DFT results

As measured, BaCuB2O5 (C2) has a static permittivity of 7.3 (ceramic, microwave frequency).
Task: estimate the r²SCAN, with HSE06's ε∞ result for BaCuB2O5 [C2].
Answer: low-frequency dielectric constant 7.5

When BaGd2ZnO5 (Pnma) is measured, the static permittivity is 17.2 (ceramic, at 9.8 GHz).
Task: estimate the revPBE+D3 result for BaGd2ZnO5 [Pnma].
Answer: low-frequency dielectric constant 23.6

Experimentally, TiO2 (P42/mnm) has a static permittivity of 173 (rutile, single crystal, along the principal crystal axis).
Q: What does LDA give for rutile (TiO2)?
A: The low-frequency dielectric constant is 263.0.

Experimentally, CdCr2S4 (Fd-3m) has a static permittivity of 9.79 (spinel, 300 K).
Task: estimate the r²SCAN+D3, with HSE06's ε∞ result for spinel CdCr2S4 [Fd-3m] (remark: D3 may have made this false).
Answer: low-frequency dielectric constant 10.2

Experimentally, BaSm2ZnO5 (Pnma) has a static permittivity of 18.5 (ceramic, microwave frequency (GHz)).
Q: What does PBE+D3 give for BaSm2ZnO5 [Pnma]?
A: The low-frequency dielectric constant is 24.1.

In experiments on Si (Fd-3m), the static permittivity is 12 (intrinsic).
Q: What does HSE06 give for Si?
A: The low-frequency dielectric constant is 11.2.

Experiment gives ZnSe (F-43m) a static permittivity of 9.2 (zincblende).
Task: estimate the r²SCAN+D4 result for ZnSe.
Answer: low-frequency dielectric constant 9.3

In experiments on NiWO4 (P2/c), the static permittivity is 17.4 (298 K, eps11, at 5-500 kHz).
Task: estimate the r²SCAN, with HSE06's ε∞ result for wolframite NiWO4.
Answer: low-frequency dielectric constant 15.0